Simulation summary

## rhombohedral ordered Cd0.5Zn0.5Te0.5S0.5 [R3m, rhombohedral]
r2SCAN+rVV10 with the gap of HSE06, with independent particles results
highest principal refractive index at 1550 nm: 2.56

## Y3Co13B2 [P6/mmm]
r2SCAN+DMFT at 600 K with a fixed double counting results
daylight transmittance of a metal's 10 nm film by DMFT: 24 %
paramagnet's gap in DMFT's optics: 0.0 eV
weight of the conductivity under 0.5 eV by DMFT, as a share of the bands': 87 %
absorption coefficient at 5000 nm by DMFT: 32.5 per μm
reflectance at 5000 nm by DMFT: 86 %
solar absorptance of a flat surface by DMFT: 36 %